DFT results

formula & symmetry & system & theory & remark & surface energy σ [J/m²] \\
\hline
Hf2As (10-10) surface & P-62m & 6.2 Å thick film & DFT (LDA) & doubtful: it includes the strain energy of another functional's geometry & 1.78 \\
ordered AlAs0.2Sb0.8 (100) surface & Imm2 & 4.3 Å thick film & DFT-PBEsol & - & 0.55 \\
Na4SnSe4 & P-421c & (001) surface, 10.9 Å film & DFT-PBEsol & - & 0.33 \\
CsRbAuCl (11-20) surface & R3m & 7.2 Å thick film & PET-OMAD-S (machine-learned potential) & - & 0.18 \\
WNi3Zn2 (110) surface & P4/mmm & 3.8 Å thick film & MACE-MPA-0 (machine-learned potential) & - & 1.79 \\
Sc2Al3Ge2 & C2/m & (100) surface, 9.6 Å film & DFT-r2SCAN & - & 1.27 \\
SrGeTeO6 (11-20) surface & P312 & 10.2 Å thick film & DFT (LDA) & doubtful: it includes the strain energy of another functional's geometry & 1.50 \\
V4Ru4Ir5 (100) surface & I4/m & 14.5 Å thick film & CHGNet 0.3.0 (machine-learned potential) & - & 1.86 \\
IrCo5 (010) surface & Cm & 3.8 Å thick film & DFT-HSE06 & doubtful: it includes the strain energy of another functional's geometry & 1.89 \\
BaZn2 & Imma & (110) surface, 4.2 Å film & DFT-PBEsol & - & 0.64 \\
IrPtGe2 (001) surface & P21/m & 6.2 Å thick film & DFT-r2SCAN & - & 1.42 \\
Zr3Al2O (001) surface & P4132 & 5.5 Å thick film & DFT-r2SCAN & - & 1.91 \\